{"formula": "alpha-oxygen", "case": "pressurized to 4.5 GPa", "xc": "rVV10", "net moment [μB per atom]": 1.00}
{"formula": "MnFePd2Ni4", "sg": "P4/mmm", "case": "+1% biaxial strain parallel to (001)", "xc": "PBEsol", "lattice constant a [Å]": 3.678, "lattice constant c [Å]": 7.123, "density [g/cm³]": 9.624, "mean distance to the nearest neighbour [Å]": 2.550, "shortest distance from Ni to its first shell of neighbours [Å]": 2.539, "longest distance from Ni to its first shell of neighbours [Å]": 2.601}